Within r2SCAN+rVV10, the reaction Si-C + NH3 → Si-NH2 + H-C of one molecule with one Si-C bond in hydrogenated amorphous silicon carbonitride (SiCN:H) with 39% H (modelled as Si36N22C28H54) (at one 1.92 Å bond picked for a low transition state, with the attacked Si bonded to 2 N and 2 C, and the leaving C to 1 H and 3 Si at angles of 93°, 102° and 146° to the bond, with the molecule beside it, before it reacts) (remark: the glass is a bond-switching model) is found to have a distance between the attacked Si and the leaving C of 1.93 Å, a Si–N distance (attacked atom to the molecule's N) of 4.18 Å, a separation between the incoming molecule's N and the transferred H of 1.02 Å and an internuclear distance r from the migrating H to the leaving-group C of 5.37 Å.